[DFT-r2SCAN] Ti9Zn6Sn2N6 (space group P-1): total magnetic moment per atom = 0.0 μ_B/atom
[DFT-r2SCAN] BaSiH₄ (space group Pnma): computed VBM–CBM gap = 1.9 eV
[DFT-r2SCAN] YSn₄ (space group I4/m), (121) surface plane: surface energy per unit area = 0.6 J/m^2
[r2SCAN+U] SrCuMg30O32 (space group P4/mmm): total magnetic moment per atom = 0.0 μ_B/atom
[r2SCAN+rVV10] SnH₆C₂P₂O₆ (space group R-3): E_form = -1.3 eV per atom
[DFT-r2SCAN] Ni5Cu7 (space group Cmmm) (remark: the magnetic order is undecided): highest magnetic moment on any atom = 0.59 Bohr magnetons, saturation magnetic polarisation Js = 0.20 T, magnitude of the spin polarization at the Fermi level = 49 %, min(E_non-FM) − EFM = 2 meV per magnetic atom
[a learned potential, quasi-harmonic to first order, on a structure that the potential relaxed and DFT didn't] La₃AsS₂ (space group I4/mmm): thermal expansion coefficient along the c axis at room temperature from a machine-learned potential = 8.9 ppm/°C
[DFT-r2SCAN] V₄Cr₂Tc₃ (space group P-3m1): highest magnetic moment on any atom = 2.02 Bohr magnetons, saturation magnetic polarisation Js = 0.00 T, magnitude of the spin polarization at the Fermi level = 0.00 %, min(E_non-FM) − EFM = -38.2 meV per magnetic atom
[r2SCAN+rVV10] pirquitasite (AZTS) (space group I-4), (110) surface plane: surface energy per unit area = 0.8 J/m^2
[DFT-r2SCAN] RbHf₂Zr₂TiN₆ (space group P-3m1): density ρ = 8.19 g/cm^3, energy relative to competing phases = 44 meV atom⁻¹, atomization energy per atom = 6.56 eV per atom, total DOS at the Fermi energy = 0.21 per eV per atom
[RPBE] HfMoGa₆ (space group Cmmm), (110) surface plane: ΔE_ads(CO) at the RPBE level = -1.77 eV
[DFT-r2SCAN] Hf₃Si₃As₂Te (space group C2/m), (001) surface plane, slab: large: r²SCAN adsorption energy of H = -0.32 eV, OH adsorption energy (r2SCAN) = 0.19 eV, E_ads(H) − E_ads(OH) (r²SCAN) = -0.51 eV
[DFT-r2SCAN] Mg₃BeGa₅ (space group P-62m), (10-10) surface plane: surface energy per unit area = 0.8 J/m^2
[r2SCAN+rVV10] zinc(II) iodide (space group P1): computed smallest valence-to-conduction band separation at the same k-point = 2.62 eV; vs lab value: ZnI2 (I41/acd): band gap 4.75 eV
[r2SCAN+rVV10, without spin-orbit coupling, averaged at 300 K, over all directions] K₂Ba₂MgHf₂O₅F₆ (space group P4/nmm): mean hole effective mass mh* = 1.72 m₀
[DFT-r2SCAN] Mg₂Sn₃O₈ (space group P-1): E_form = -2.1 eV per atom
[DFT-PBEsol] MgSnGeO4 (space group Pnma): density ρ = 4.21 g/cm^3, energy relative to competing phases = 79 meV atom⁻¹
[the study of a defect (r2SCAN+rVV10, along one configuration coordinate)] zinc-blende cadmium(II) telluride, Te-site Sb (Sb_{Te}): room-temperature spectral width of the acceptor emission = 0.23 eV, Huang-Rhys factor of the defect = 11.4
[r2SCAN+rVV10] Mg₃CdTe₄ (space group I-42m): atomic volume = 34 Å^3/atom
[DFT-r2SCAN] trititanium tetranitride (space group Cmmm), (010) surface plane: surface energy per unit area = 0.8 J/m^2
[DFT-r2SCAN] Hf₆Rh₇As₃Te₄ (space group R3), (10-11) surface plane (remark: may be polar): surface energy per unit area = 1.4 J/m^2
[DFT-r2SCAN] InGeSiSb (space group Cc): effective static dielectric constant seen by a point charge = 17.8
[DFT-r2SCAN] LiScPt₂ (space group Fm-3m), (110) surface plane: surface energy per unit area = 1.3 J/m^2
[the study of a defect (r2SCAN, against HSE06's band edges)] ZnBe₃Te₄ (space group P-4m2), interstitial H atom (Hᵢ): E_f(defect) at EF = (EV + EC)/2 for the most favorable chemical potentials = 1.71 eV
[DFT-HSE06] Cu₂TiMo₃Se₈ (space group R-3m): computed smallest valence-to-conduction band separation at the same k-point = 1.31 eV
[r2SCAN+rVV10] Rb₆Bi₇Te₁₄ (space group P-3m1) (remark: the magnetic order is undecided): total magnetic moment per atom = 0.0 μ_B/atom
[r2SCAN+rVV10] gallium oxide hydroxide (space group R3m), (01-15) surface plane (remark: may be polar): surface energy per unit area = 1.2 J/m^2
[DFT-r2SCAN] Sc₄Hf₃N₈ (space group I4/mmm): shear modulus = 161 GPa, Young's modulus = 385 GPa
[r2SCAN+rVV10] BiSiTe3 (space group R-3): atomic volume = 34 Å^3/atom
[r2SCAN+rVV10, with faces that a learned potential relaxed and DFT didn't] KNaIr4Zn2Ge4 (space group Pmma): nanoparticle formation energy ΔEf at a size of 5 nm, using slab models relaxed only with a machine-learned interatomic potential = -0.189 eV per atom
[DFT-r2SCAN] cubic palladium diselenide, (100) surface plane: r²SCAN adsorption energy of O = 2.06 eV, CO adsorption energy (r2SCAN) = -0.25 eV, E_ads(O) − E_ads(CO) (r²SCAN) = 2.32 eV
[DFT-r2SCAN] Tl₃InZr₂O₁₀ (space group Pmn2₁): density ρ = 8.14 g/cm^3, energy relative to competing phases = 81 meV atom⁻¹, atomization energy per atom = 5.01 eV per atom